Sr₄O₃F₂ (C2/m)
functional: HSE06
ε_inf: 2.69
index of refraction (n): 1.64
double refraction: 0.073
electronic zero-frequency reflectivity R(0): 0.059
optical polarizability: 14.6 Å³ per formula unit

Sr4Cr3O10 (I4/mmm)
functional: HSE06
ε_inf: 5.65
index of refraction (n): 2.38
double refraction: 0.137
electronic zero-frequency reflectivity R(0): 0.166
optical polarizability: 29.4 Å³ per formula unit

GaRuSbO6 (P42nm)
functional: r2SCAN and HSE06
ε_inf: 5.23
ε_0 − ε_∞: 9.42
index of refraction (n): 2.29
double refraction: 0.200
electronic zero-frequency reflectivity R(0): 0.153
optical polarizability: 13.5 Å³ per formula unit

CuSi2P3 (Cc)
functional: r2SCAN
ε_inf: 12.7
ε_0 − ε_∞: 1.38
index of refraction (n): 3.56
double refraction: 0.138
electronic zero-frequency reflectivity R(0): 0.315
optical polarizability: 20.3 Å³ per formula unit

Zn₈TeSe₇ (F-43m)
functional: HSE06
ε_inf: 6.24
index of refraction (n): 2.50
double refraction: 0.000
electronic zero-frequency reflectivity R(0): 0.183
optical polarizability: 57.0 Å³ per formula unit

Ba2CrNbO6 (Fm-3m)
functional: r2SCAN+U and HSE06
ε_inf: 4.96
ε_0 − ε_∞: 19.7
index of refraction (n): 2.23
double refraction: 0.000
electronic zero-frequency reflectivity R(0): 0.145
optical polarizability: 17.8 Å³ per formula unit

In₂TiO₅ (indium titanate) (Cmcm)
functional: HSE06
ε_inf: 4.10
index of refraction (n): 2.02
double refraction: 0.053
electronic zero-frequency reflectivity R(0): 0.115
optical polarizability: 12.9 Å³ per formula unit

Rb3InS3 (C2/m)
functional: HSE06
ε_inf: 3.32
index of refraction (n): 1.82
double refraction: 0.126
electronic zero-frequency reflectivity R(0): 0.085
optical polarizability: 24.2 Å³ per formula unit

Zn₂BO₄H (P2₁)
functional: HSE06
ε_inf: 2.59
index of refraction (n): 1.61
double refraction: 0.108
electronic zero-frequency reflectivity R(0): 0.054
optical polarizability: 7.76 Å³ per formula unit

brookite titanium dioxide (Pbca)
functional: HSE06
ε_inf: 5.59
index of refraction (n): 2.37
double refraction: 0.095
electronic zero-frequency reflectivity R(0): 0.165
optical polarizability: 4.65 Å³ per formula unit
experimental value: refractive index 2.59 (brookite), size of the birefringence 0.122 (brookite, single crystal, at 589 nm); TiO2 (rutile, P42/mnm): electronic permittivity 7.37 (weighted mean over directions)

TiO(SO₄) (titanyl sulfate) (Pnma)
functional: HSE06
ε_inf: 3.33
index of refraction (n): 1.83
double refraction: 0.158
electronic zero-frequency reflectivity R(0): 0.085
optical polarizability: 10.0 Å³ per formula unit

C₆H₄Cu₂N₂S₂ (Ama2)
functional: r2SCAN and r2SCAN+rVV10
ε_inf: 4.42
ε_0 − ε_∞: 0.59
index of refraction (n): 2.10
double refraction: 0.553
electronic zero-frequency reflectivity R(0): 0.126
optical polarizability: 24.6 Å³ per formula unit

Cs2PdH4 (P42/mnm)
functional: r2SCAN and r2SCAN+rVV10
ε_inf: 2.86
ε_0 − ε_∞: 2.73
index of refraction (n): 1.69
double refraction: 0.016
electronic zero-frequency reflectivity R(0): 0.066
optical polarizability: 15.0 Å³ per formula unit

ScCuBaTe₃ (Cmcm)
functional: r2SCAN and r2SCAN+rVV10
ε_inf: 9.62
ε_0 − ε_∞: 9.67
index of refraction (n): 3.10
double refraction: 0.361
electronic zero-frequency reflectivity R(0): 0.262
optical polarizability: 30.8 Å³ per formula unit

CaMg5S6 (C2/m)
functional: HSE06
ε_inf: 4.91
index of refraction (n): 2.22
double refraction: 0.002
electronic zero-frequency reflectivity R(0): 0.143
optical polarizability: 30.0 Å³ per formula unit

Mg₅B₃O₉F (Pnma)
functional: r2SCAN
ε_inf: 2.66
ε_0 − ε_∞: 4.22
index of refraction (n): 1.63
double refraction: 0.032
electronic zero-frequency reflectivity R(0): 0.058
optical polarizability: 14.3 Å³ per formula unit